First-principles data

Calculations on LaSc4Zn5 (space group P4/mmm) with r2SCAN meta-GGA yield an electric field gradient (EFG) V<sub>zz</sub> at lanthanum nuclei of -18.7 ×10²¹ V/m², an asymmetry parameter of the electric field gradient at La of 0.00, a La quadrupolar coupling constant C<sub>Q</sub> (absolute value) of 93.2 MHz and a frequency of the uppermost La NQR line of 20.0 MHz. Calculations on CaHfCu<sub>4</sub>Al<sub>2</sub> (space group P-6m2, #187) with r2SCAN meta-GGA yield a total DOS at the Fermi energy calculated with SOC of 0.43 per eV per atom and an atomisation energy per atom including spin-orbit effects of 4.14 eV per atom. Calculations on KCeGeS<sub>4</sub> (space group P2<sub>1</sub>, #4) with r²SCAN+rVV10 yield a local magnetic moment on Ce of 1.00 μ_B. Calculations on YbCrF<sub>5</sub> (space group C2/c, #15) with r²SCAN+U yield an Yb 5d electron count per atom (filled states) of 0.7, a barycentre of the filled part of the Yb 5d band referenced to the Fermi energy of -7.35 eV, an Yb 4f electron count per atom (filled states) of 13.5, a barycentre of the filled part of the Yb 4f band referenced to the Fermi energy of -0.97 eV, a Cr 3d electron count per atom (filled states) of 4.0 and a barycentre of the filled part of the Cr 3d band referenced to the Fermi energy of -4.01 eV. Calculations on CaPdCd (space group Pnma, #62) with r2SCAN meta-GGA yield a volume per atom of 22.3 Å³/atom. With r2SCAN meta-GGA, we obtain for InSnF4 (space group P-1) an electric field gradient (EFG) V<sub>zz</sub> at indium nuclei of -11.4 ×10²¹ V/m², an asymmetry parameter of the electric field gradient at In of 0.21, an In quadrupolar coupling constant C<sub>Q</sub> (absolute value) of 213 MHz and a frequency of the uppermost In NQR line of 35.4 MHz. With r2SCAN meta-GGA, we obtain for Y<sub>2</sub>IrSe (space group R-3m, #166) a total DOS at the Fermi energy calculated with SOC of 0.63 per eV per atom. With r2SCAN meta-GGA, we obtain for Hf<sub>2</sub>TiNi<sub>4</sub>Ge<sub>4</sub> (space group Immm, #71) an electric field gradient (EFG) V<sub>zz</sub> at hafnium nuclei of -10.6 ×10²¹ V/m², an asymmetry parameter of the electric field gradient at Hf of 0.79, a Hf quadrupolar coupling constant C<sub>Q</sub> (absolute value) of 866 MHz, a frequency of the uppermost Hf NQR line of 173 MHz, an electric field gradient (EFG) V<sub>zz</sub> at titanium nuclei of -1.03 ×10²¹ V/m² and an asymmetry parameter of the electric field gradient at Ti of 0.65. With r2SCAN meta-GGA, we obtain for Bi<sub>14</sub>O<sub>20</sub>(SeO<sub>4</sub>) (space group P1, #1) an electron effective mass m* along a direction tilted 13° from the reciprocal axis a* of 1.4 m_e, an effective mass of electrons at an angle of 11° to the crystallographic b axis of 1.4 m_e and an electron mass 17° off the ab-plane normal of 1.7 m_e. With r2SCAN meta-GGA, we obtain for ZrTaB<sub>2</sub> (space group Amm2, #38) a Re ε<sub>r</sub> at 633 nm wavelength of 5.6 and an imaginary part of the dielectric constant at a wavelength of 633 nm of 18. Calculations on KCuPu<sub>2</sub>S<sub>4</sub> (space group Cmcm, #63) with r2SCAN meta-GGA yield a VB1–VB2 splitting in the spin channel of the VBM of 0.02 eV. With r2SCAN meta-GGA, we obtain for Zr<sub>8</sub>Pd<sub>3</sub>Au (space group P4/mmm, #123) a DOS at E<sub>F</sub> of 0.58 per eV per atom.